Computed values

Task: estimate the rev-vdW-DF2//r2SCAN+rVV10 result for the etch step (*O)2Si(CH3)2 + H2O(g) → (*O)2Si(CH3)(OH) + CH4(g) (H2O replacing CH3) on a-SiO2 with 4.1 Si-CH3 groups/nm² (at the Si that starts bonded to O at 1.64, O at 1.65, C at 1.84 and C at 1.85 Å, whose 1.85 Å bond breaks, 1.45 nm² cell) (remark: r2SCAN+rVV10 missed its lab check on barriers; may include the release of crowding strain; one patch of a glass that a learned potential made; one site of one small amorphous model).
Answer: energy barrier from the adsorbed reactants to the transition state 2.11 eV, transition-state energy minus the sum of the isolated reactant energies 1.78 eV and energy barrier for the back reaction from the adsorbed product complex 3.16 eV